Cr2KF6 [P4mm] by r2SCAN+U => formation energy per atom -3.0 eV per atom
AlBaGeH [P3m1] by PBE => calculated electronic band gap 0.7 eV